Simulation summary

bare Ru(0001) versus β-Si3N4(0001) with 6.0 OH and 6.0 NH per nm², initial uptake of tricarbonyl(trimethylenemethane)ruthenium after the inhibitor acetic acid (100 Pa; a layer with a one-molecule gap in each cell wherever it stays), precursor at 10 Pa | transition-state theory on optB88-vdW//r2SCAN+rVV10 (no better than guessing on published processes) (remark: r2SCAN+rVV10 missed its lab check on sticking probabilities; first steps on ideal surfaces, not a film's selectivity; the limits are for a further step that takes 1 s or no time; the slab has a lower form; this approach missed its lab check on selectivity; uptake on Ru(0001) is rough; uptake on hydroxylated Si3N4 may be too low) | lower bound on log₁₀(r_Ru(0001)/r_Si3N4) for hydroxylated Si3N4 at 250 °C -10.3 | lower bound on log₁₀(r_Ru(0001)/r_Si3N4) for hydroxylated Si3N4 at 350 °C -8.7 | upper limit of the base-10 logarithm of the rate of uptake on Ru(0001) relative to that on hydroxylated Si3N4 at 250 °C -9.0 | upper limit of the base-10 logarithm of the rate of uptake on Ru(0001) relative to that on hydroxylated Si3N4 at 350 °C -6.6